Si6GeSn5 (Cm)
functional: PET-OMat-S (machine-learned potential)
bulk modulus B: 47 GPa